formula	symmetry	system	functional	remark	substitution energy E$_{sub}$ [eV]
TiBaO$_3$	Amm2	vanadium substituting for Ti, on 1 of 6 sublattice sites	DFT-PBE	-	2.43
GaAlAg$_2$Te$_4$	I$\bar{4}$	Co substituting for Al, on 1 of 4 sublattice sites	DFT-PBE	doubtful	1.76
rock salt HfC	-	Ti substituting for Hf, on 1 of 16 sublattice sites	optB88-vdW	doubtful: it includes the strain energy of another functional's geometry	0.51
MoWS$_2$Te$_2$	P$\bar{6}$m2	Nb substituting for Mo, on 1 of 4 sublattice sites	DFT (LDA)	doubtful: it includes the strain energy of another functional's geometry	-1.34
Ti2HfCN2	Imm2	Pb substituting for Ti (site 2 of 2), 1 in 10	DFT-r2SCAN	-	8.33
rutile (TiO$_2$)	-	vanadium substituting for Ti, on 1 of 8 sublattice sites	DFT-PBEsol	doubtful	2.37
InGaAl2P4	Pm	Sn substituting for In, 1 in 4	PET-OMat-S+D3(BJ) (machine-learned potential)	-	0.36
MoNbSe$_2$Te$_2$	P3m1	Al substituting for Mo, on 1 of 4 sublattice sites	DFT-PBE	doubtful: it includes the strain energy of another functional's geometry	1.43
calcite-type GaBO$_3$	R$\bar{3}$c	Si substituting for B, on 1 of 8 sublattice sites	DFT-r2SCAN	-	3.26
Ga$_3$InSe$_4$	P3m1	Sn substituting for In, on 1 of 4 sublattice sites	r2SCAN+D3(BJ)	-	1.60
Al$_3$Mg	Cmmm	Sn substituting for Mg, on 1 of 8 sublattice sites	PET-OMAD-S (machine-learned potential)	-	0.46
Rh2Bi	Fm-3m	Ge substituting for Bi, 1 in 8	DFT-PBEsol	-	-1.30
Mg3Sb2	P-3m1	In substituting for Mg (7-fold site), 1 in 27	PET-OMAD-S+D3(BJ) (machine-learned potential)	-	0.73
CaNaHSiO$_4$	P2$_1$	Li substituting for Na, on 1 of 4 sublattice sites	DFT-PBE	doubtful: it includes the strain energy of another functional's geometry	-0.16
CuAuYLaO$_4$	P$\bar{6}$m2	Ag substituting for Cu, on 1 of 6 sublattice sites	DFT-r2SCAN	-	0.62
Ta$_2$HfC$_3$	Immm	Si substituting for C (site 1 of 2), in-plane biaxial strain of -1.5%, (001) orientation (pseudocubic {110}), 1-in-15 substitution	PET-OMat-S (machine-learned potential)	-	4.33
PtZr$_3$S$_4$Te$_4$	Pm	Br substituting for S (site 1 of 4), on 1 of 8 sublattice sites	DFT-r2SCAN	doubtful: it includes the strain energy of another functional's geometry	-0.03
Zn$_4$RbAs$_3$	P4/mmm	O substituting for As (8-fold site), on 1 of 12 sublattice sites	DFT-r2SCAN	doubtful	-0.97
CsRb$_3$Cl$_3$I	Pm$\bar{3}$m	Se substituting for I, on 1 of 4 sublattice sites	DFT-PBE	-	2.37
Sn$_2$Si	Imma	Al substituting for Sn (next to 4 Sn), on 1 of 20 sublattice sites	DFT-r2SCAN	-	0.11
LaBC	I4mm	Ba substituting for La, on 1 of 8 sublattice sites	DFT-r2SCAN	-	2.14
GeSi7	Pmm2	Sn substituting for Ge, 1 in 4	PET-OMAD-S (machine-learned potential)	-	0.48
Ge3Si3N8	P-6	C substituting for N (next to 3 Ge), 1 in 16	SevenNet-0 (machine-learned potential)	-	2.66
OsNbLi$_2$O$_6$	R3	Pd substituting for Li (site 1 of 2), on 1 of 8 sublattice sites	optB88-vdW	doubtful: it includes the strain energy of another functional's geometry	4.56
B$_2$CTe	R3m	Se substituting for Te, on 1 of 7 sublattice sites	DFT-r2SCAN	doubtful: it includes the strain energy of another functional's geometry	-2.12
Si$_2$CGe	P6$_3$mc	P substituting for C, on 1 of 8 sublattice sites	DFT-PBE	-	-0.77
Ga$_2$InN$_3$	P3m1	Ge substituting for Ga (site 2 of 4), on 1 of 12 sublattice sites	DFT-PBEsol	doubtful	1.36
Zr4Ru2N	Fd-3m	W substituting for Zr (6-fold site), 1 in 16	DFT-r2SCAN	doubtful	0.82
CsCl-type GaIr	Pm$\bar{3}$m	Si substituting for Ga, on 1 of 16 sublattice sites	DFT-PBE	doubtful: it includes the strain energy of another functional's geometry	0.20
Ga$_4$P$_2$AsSb	Amm2	Ge substituting for As, on 1 of 4 sublattice sites	DFT-PBE	-	0.88
B19 PtTi	-	Co substituting for Pt, on 1 of 16 sublattice sites	DFT-PBE	-	1.32
Al$_2$PAs	R3m	Hg substituting for Al (next to 1 As and 3 P), in-plane biaxial strain of +4.5%, (0001) orientation (pseudocubic {111}), 1-in-14 substitution	DFT-PBEsol	-	1.74